DFT results

Within MACE-MPA-0 (machine-learned potential), the (11-20) rhombohedral V6Mo surface (R-3, rhombohedral) (t_film = 5.6 Å) is found to have a surface formation energy of 2.90 J/m^2. A neutral P vacancy (site 2 of 4) in TaNb5P6 (C2) (36-atom cell) was studied in hybrid DFT (HSE06), where its calculated E_gap (HOMO-LUMO) equals 0.000 eV. The (11-20) surface of K2CuCoH6 (P-3m1) (5.6 Å film) was studied in DFT (PBEsol), where its surface formation energy equals 0.35 J/m^2. An iridium-on-chromium substitution (Ir_Cr) in rock salt CrN (Fm-3m, cubic) (substituted fraction x = 1/16) was studied in DFT (PBEsol) (remark: not the ground state), where its substitution energy E_sub equals 3.78 eV. tetragonal Ti5Co3Al2 (P4/mmm, tetragonal) was studied in DFT (PBEsol) (remark: doubtful: it relaxed to a cell whose proportions differ from the given one's by over 8%), where its magnetic moment equals 0.15 μ_B/atom. tetragonal ScRhPt2 (P4/mmm, tetragonal) was studied in PBEsol+SOC, where its density of states N(E) averaged over approximately E_F ± 0.4 eV equals 0.804 states/eV per atom. rhombohedral CsRbTc2F12 (R-3m, rhombohedral) was studied in DFT-LDA, where its calculated bandgap energy equals 0.00 eV. Within DFT (r2SCAN), tetragonal Ca4GeTeSe4 (I4/m, tetragonal) is found to have a V/N of 26.7 Å^3/atom.